compound  case  theory  remark  closest approach of the projectile to any Cl atom [Å]  closest approach of the projectile to any Hf atom [Å]  closest approach of the projectile to any O atom [Å]  greatest recoil energy of any of the slab's O atoms [eV]  greatest recoil energy of any of the slab's Hf atoms [eV]  greatest recoil energy of any of the slab's Cl atoms [eV]
chlorinated monoclinic HfO2(-111) with 2.3 terminal and 6.9 bridging Cl per nm²  one impact of a neutral 50 eV Ar atom, 0° incidence, aimed 0.1 Å from the midpoint of the widest opening between the uppermost atoms, line of flight 0.14 Å from an O atom lying 0.6 Å beneath the top and 1.89 Å from a Hf atom lying 0.1 Å beneath the top, T_slab = 0 K  r²SCAN molecular dynamics  one trajectory, not a mean  2.25  1.91  1.42  21.55  2.03  1.04